DFT results

crystal & symmetry & case & theory & E$_{f}$ [eV] \\
\hline
matlockite-type BiOBr & - & neutral V$_{Bi}$, 24-atom supercell, referenced to the pure elements & rVV10 & 6.63 \\
GaInAsSb & R3m, #160 & neutral Ga$_{In}$, 28-atom supercell, referenced to the pure elements & MACE-MPA-0+D3(BJ) (machine-learned potential) & -0.10 \\